Calculated properties

| formula | space group | functional | remark | electron band mass [m_0] |
|---|---|---|---|---|
| ordered CuIn0.5Al0.5O2 | #10 | vdW-DF-C09 | - | 0.52 |
| GaAsS4 | #82 | optB88-vdW | - | 0.89 |
| Al4BNPAs3 | #8 | DFT (r2SCAN) | doubtful: the gap is so narrow that the bands may be inverted | 0.46 |
| TlCs4ICl4 | #87 | r2SCAN+SOC | doubtful | 0.69 |
| Ti-Ir-Cd-Al compound TiIrCdAl | #216 | DFT (LDA) | doubtful: the gap is so narrow that the bands may be inverted | 1.50 |
| ordered Mg0.5Hg0.5S0.5Se0.25Te0.25 | #8 | PBEsol+D3(BJ) | - | 0.10 |
| ordered CsAgSe0.5Te0.5 | #99 | DFT (PBEsol) | - | 0.16 |
| Fr2AgScBr2Cl4 | I4/mmm | TM | doubtful | 4.93 |
| CsScSe2 (cesium scandium selenide) | #160 | N12 | - | 0.66 |
| Ag2Cs2SiC3 | #25 | r2SCAN+D3(BJ) | - | 0.58 |
| Sn3SbO4F3 | #146 | DFT (r2SCAN) | doubtful | 2.07 |
| ScLa2SbTe6 | #8 | HSE06+D3(BJ) | - | 0.55 |
| Rb2CN2 | #12 | DFT (PBEsol) | - | 0.61 |
| ordered In0.6Ga0.4P0.8As0.2 | #44 | r2SCAN+rVV10 | - | 0.09 |
| LiNa2SbSeS3 | Cm | DFT (r2SCAN) | - | 0.84 |
| ordered Ba0.25Ca0.75Te | #123 | DFT (PBEsol) | - | 0.34 |